1. thermal ALD of TiSi2 on Si-terminated C54-TiSi2(111) from Ti(CH3CH(CH3)O)4, then SiCl4, then H2, doses: 10 Pa for 2 s then 100 Pa for 10 s then 100 Pa for 10 s, with 5 s purges: a mean-field microkinetic model on optB88-vdW//rev-vdW-DF2 (worse than guessing on published processes) (remark: this model missed its lab check; the model has no sink for the precursor's carbon, so any that stays limits growth; saturation is unsure, as dense layers rebuild the surface; no growth of TiSi2, with solid SiC favoured; that may be false, as this functional puts deposition too far uphill) net Si gain per ALD cycle at a substrate temperature of 200 °C 0.00 atoms/nm², net Ti gain per ALD cycle at a substrate temperature of 200 °C 0.00 atoms/nm²
2. thermal atomic layer deposition of TaSi2 from TaCl5, followed by SiH4 and then H2, on the Si-terminated TaSi2(10-12) surface, doses: 10 Pa for 2 s then 100 Pa for 10 s then 100 Pa for 10 s, with 5 s purges: a mean-field microkinetic model on RPBE//rev-vdW-DF2 (worse than guessing on published processes) (remark: this model missed its lab check; some by-products' volatility is assumed; saturation is unsure, as dense layers rebuild the surface; no growth of TaSi2; that may be false, as this functional puts deposition too far uphill) net Si gain per ALD cycle at a substrate temperature of 100 °C 0.00 atoms/nm², net Ta gain per ALD cycle at a substrate temperature of 100 °C 0.00 atoms/nm², net Si gain per ALD cycle at a substrate temperature of 200 °C 0.00 atoms/nm², net Ta gain per ALD cycle at a substrate temperature of 200 °C 0.00 atoms/nm², net Si gain per ALD cycle at a substrate temperature of 300 °C 0.00 atoms/nm², net Ta gain per ALD cycle at a substrate temperature of 300 °C 0.00 atoms/nm²
3. thermal ALD of TiSi on Si-terminated TiSi(210) (axes b < c < a) from TiCl4, then SiH2Cl2, doses: 10 Pa for 2 s then 100 Pa for 10 s, with 5 s purges: a mean-field microkinetic model on r2SCAN+rVV10//rev-vdW-DF2 (worse than guessing on published processes) (remark: this model missed its lab check; no growth of TiSi; that may be false, as this functional puts deposition too far uphill) net Si gain per ALD cycle at a substrate temperature of 400 °C 0.00 atoms/nm², net Ti gain per ALD cycle at a substrate temperature of 400 °C 0.00 atoms/nm²
4. WBr5/Si2H6 thermal ALD of WSi2 (WBr5 dosed first) on Si-terminated t-WSi2(112) (t = tetragonal), doses: 10 Pa for 2 s then 100 Pa for 10 s, with 5 s purges: a mean-field microkinetic model on r2SCAN+rVV10//rev-vdW-DF2 (worse than guessing on published processes) (remark: this model missed its lab check; growth from the precursor alone may be false; some by-products' volatility is assumed; saturation is unsure, as dense layers rebuild the surface; self-limited growth; the amount may depend on the film's assumed reach) net Si gain per ALD cycle at a substrate temperature of 400 °C 6.2 atoms/nm², net W gain per ALD cycle at a substrate temperature of 400 °C 3.1 atoms/nm²